Simulation summary

- Na₂LiVS₂Se₂ (#3): r2SCAN (remark: doubtful) harmonic average of the effective mass of holes over crystal directions 3.048 m₀
- CsNa₂RhCl₆ (#148): PBEsol frequency of the lowest Γ-point optical mode (negative values denote imaginary frequencies) 38.59 cm-1, mean clamped-ion dielectric constant 2.813, n_avg (long-wavelength limit, mean over directions) 1.677, birefringence Δn (n_e − n_o) -0.092
- Zn4SeS3F4 (P1): PET-MAD-S 1.6+D3(BJ) (machine-learned potential) mean atomic volume 19.2 Å^3/atom
- Ta3NbNi4Ga4 (P-43m): r2SCAN m_e* 0.42 m₀
- Sc₃BiSbTe (#15): r2SCAN crystallographic density D_x 6.309 g/cc, average nearest-neighbor distance 2.932 Å, lattice parameter a 7.260 Å, b 12.57 Å, length of lattice vector c 7.254 Å, lattice angle β of the conventional cell 109.4 deg
- Pb₂AlTaO₆ (#225), (001)-plane biaxial strain: -2%: HSE06 computed min. direct gap 3.558 eV, energy difference ΔE with respect to the unstrained lattice 10.02 meV/atom, mean in-plane stress σ_∥ (positive = tensile) -6.659 GPa
- La₃YSc₄Sb₄ (#107), sheared by +5.4% between the [001] and [100] axes: PET-MAD-S 1.6 (machine-learned potential) energy difference ΔE with respect to the unstrained lattice 6.809 meV/atom, shear stress 1.423 GPa
- BaNiBiO6 (P312), on the lattice of BaPtBiO6: HSE06 spin polarisation near the Fermi level -100 %, largest atomic spin magnetic moment 0.188 μ_B
- Sn₃STe₂Se₃ (#1): rVV10 mean atomic volume 28.3 Å^3/atom
- TaNb₂Hg₆In₃ (#65): r2SCAN D(E) averaged from about 0.4 eV below to about 0.4 eV above E_F 0.521 states/eV per atom
- PbTi₂O₅ (#5), at the lattice parameters of BaTi₂O₅: PBEsol frequency of the lowest Γ-point optical mode (negative values denote imaginary frequencies) -46.66 cm-1
- HfZrS₃Te (#156): r2SCAN D(E) averaged from about 0.2 eV below to about 0.2 eV above E_F 0.236 states/eV per atom
- Cu₆GaGe (#187): r2SCAN crystallographic density D_x 8.864 g/cc, average nearest-neighbor distance 2.567 Å, lattice parameter a 5.210 Å, length of lattice vector c 4.173 Å, mean distance d_avg of the 12 nearest atoms from the Ga site 2.592 Å
- Tl₂HgSiSe₄ (#121), at p = 0.5 GPa: MACE-MPA-0 (machine-learned potential) mean atomic volume 28.8 Å^3/atom
- PbBrI (P21/m), +2% biaxial strain in the (100) plane, other dimensions held: r²SCAN+rVV10 (remark: without LO-TO splitting) maximum zone-center phonon frequency (no LO-TO splitting) 117 cm-1
- Sr₂Cu₃AgTe₄ (#21): optPBE-vdW max. Γ phonon freq. (computed cell) 140.3 cm-1
- Na4H3F (I4/mmm): r²SCAN+SOC m_e* 0.55 m₀
- Heusler TiFe2Sn (Fm-3m): MVS D(E) averaged from about 0.4 eV below to about 0.4 eV above E_F 0.477 states/eV per atom
- LaAlSe₂ (#4), at the lattice parameters of LaGaSe₂: PBEsol (remark: without LO-TO splitting) maximum zone-center phonon frequency (no LO-TO splitting) 311 cm-1
- Ba2Ag5BiSe6 (C2/m): PBEsol formation energy per atom -0.71 eV per atom
- HfSn2GeO8 (P2/m): MACE-MPA-0 (machine-learned potential) formation energy per atom -2.24 eV per atom
- HfSiC₂ (#26), (001)-plane biaxial strain: -3.6%: AM05 mean atomic volume 12.3 Å^3/atom
- B2NP (P-4m2), at 2 GPa: r2SCAN frequency of the lowest Γ-point optical mode (negative values denote imaginary frequencies) 427.6 cm-1, average κ_L at 300 K 105.2 W/m-K, κ_L (⊥ c, 300 K) 106.0 W/m-K, c-axis component of the lattice thermal conductivity tensor at 300 K 103.6 W/m-K, isotropic average of the lattice thermal conductivity tensor at 300 K in the absence of isotopic disorder 112.0 W/m-K
- Al₃PO₇ (#160): PBEsol frequency of the lowest Γ-point optical mode (negative values denote imaginary frequencies) 69.85 cm-1, mean clamped-ion dielectric constant 2.962, average κ_L at 300 K 12.65 W/m-K, κ_L (⊥ c, 300 K) 12.95 W/m-K, c-axis component of the lattice thermal conductivity tensor at 300 K 12.08 W/m-K, isotropic average of the lattice thermal conductivity tensor at 300 K in the absence of isotopic disorder 12.66 W/m-K